Calculated properties

Formula & Symmetry & Case & Functional & Remark & Result \\
\hline
ZrN (zirconium(III) nitride) & Fm$\bar{3}$m & Na solute, rich limits from the elemental reference phases or the onset of spontaneous vacancy formation, neglecting secondary compound phases & PBEsol on r2SCAN geometries & not checked against measurements & equilibrium E$_a$ for interstitial diffusion from the ground-state site, Zr-rich 8.04 eV; equilibrium E$_a$ for interstitial diffusion from the ground-state site, N-rich 11.01 eV \\
NbC (columbium carbide) & Fm$\bar{3}$m & Co solute, rich limits from the elemental reference phases or the onset of spontaneous vacancy formation, neglecting secondary compound phases & optB86b-vdW on r2SCAN geometries & not checked against measurements; this route is in doubt & equilibrium E$_a$ for interstitial diffusion from the ground-state site, Nb-rich 3.83 eV; equilibrium E$_a$ for interstitial diffusion from the ground-state site, C-rich 3.71 eV \\
Nb$_4$N$_3$ & I4/mmm & W solute, rich limits from the elemental reference phases or the onset of spontaneous vacancy formation, neglecting secondary compound phases & PBEsol on r2SCAN geometries & not checked against measurements; this route is in doubt & equilibrium E$_a$ for interstitial diffusion from the ground-state site, Nb-rich 9.37 eV; equilibrium E$_a$ for interstitial diffusion from the ground-state site, N-rich 11.41 eV \\
CoSi$_2$ (cobalt disilicide) & Fm$\bar{3}$m & Li solute, rich limits from the elemental reference phases or the onset of spontaneous vacancy formation, neglecting secondary compound phases & optB86b-vdW on r2SCAN geometries & not checked against measurements & equilibrium E$_a$ for interstitial diffusion from the ground-state site, Co-rich 2.53 eV; equilibrium E$_a$ for interstitial diffusion from the ground-state site, Si-rich 2.53 eV \\